Computed values

α-cristobalite SiO2(101) with 4.9 single silanols per nm², reaction O-AlCl2* + N2H4 → O-AlCl(NHNH2)* + HCl (co-reactant's ligand exchange; following O-H* + AlCl3 → O-AlCl2* + HCl; the grafted Al is bonded to one O and one OH of the surface), 1.63 nm² cell
functional: r2SCAN+rVV10
remark: the saddle covers only part of the step
outward dipole change Δμ per cell (TS − initial surface): -0.15 e Å

Si(100)-(2×1), with one H on each dimer atom, etch step (*Si)2(*SiH)SiH + F2(g) → (*Si)(*SiH)SiHF + *SiF (F2 breaking the Si-Si back bond; biaxially strained by -2%), 1.14 nm² cell
functional: r2SCAN+rVV10
change in perpendicular dipole moment per cell from the starting surface to the end of the step (positive towards the vacuum, any evolved gas removed): -0.17 e Å

clean α-Al2O3(1-102) surface, etch step *AlF + HF(g) → *AlF-F + H (on 1 O), where F is shared with Al (HF splitting its H-F bond; once the site has reacted with 1 HF), simulation box with 1.22 nm² in-plane area
functional: r2SCAN+rVV10
change in perpendicular dipole moment per cell from the starting surface to the end of the step (positive towards the vacuum, any evolved gas removed): 0.15 e Å

C(100)-(2×1):F diamond with one F per dimer C, etch step (*C)2(*CF)CF + HF(g) → (*C)(*CF)CF2 + *CH (HF breaking the C-C back bond), simulation box with 1.01 nm² in-plane area
functional: r2SCAN+rVV10
dipole change Δμ per cell along the outward surface normal (TS minus starting surface): -0.03 e Å
dipole change Δμ per cell along the outward surface normal (adsorbed-product state minus starting surface): 0.08 e Å

Ta2O5 (amorphous, OH surface density 4.7/nm²), etch step *Ta + *OH + HCl(g) + H2O(g) → *Ta-Cl + H2O(g) + H2O(g) (HCl turning OH into H2O, with H2O as the proton's relay), before the step the site Ta has bonds to O of 1.90, 1.90, 1.90, 2.04, 2.09 and 2.10 Å, 1.27 nm² slab cell
functional: r2SCAN+rVV10
remark: one patch of a glass that a learned potential made; the surface is metastable, as it has a lower form
change in perpendicular dipole moment per cell from the starting surface to the end of the step (positive towards the vacuum, any evolved gas removed): -0.38 e Å

pristine GaAs(110), etch step *GaF + F2(g) → *GaF-F + F (on 1 As), where F is shared with Ga (F2 splitting its F-F bond; once the site has reacted with 1 F2), simulation box with 1.35 nm² in-plane area
functional: r2SCAN+rVV10
dipole change Δμ per cell along the outward surface normal (adsorbed-product state minus starting surface): -0.14 e Å

H-covered Ge(110) with one adatom bound to each topmost Ge, etch step (*Ge)(*GeH)Ge(OH)2 + H2O(g) + H2O(g) → (*Ge)Ge(OH)3 + *GeH2 + H2O(g) (H2O breaking the Ge-Ge chain bond, with a second H2O as the proton's relay; once the site has reacted with 1 H2O), simulation box with 1.36 nm² in-plane area
functional: r2SCAN+rVV10
change in perpendicular dipole moment per cell from the starting surface to the end of the step (positive towards the vacuum, any evolved gas removed): -0.02 e Å

4H-SiC(000-1) with a monolayer of F (one on each outermost C atom), etch step (*Si)3CF + H(g) → (*Si)2CHF + *Si• (H• breaking the C-Si back bond, from the C side), simulation box with 0.98 nm² in-plane area
functional: r2SCAN+rVV10
remark: on the hexagonally stacked one of this polytype's two terraces
change in perpendicular dipole moment per cell from the starting surface to the end of the step (positive towards the vacuum, any evolved gas removed): 0.07 e Å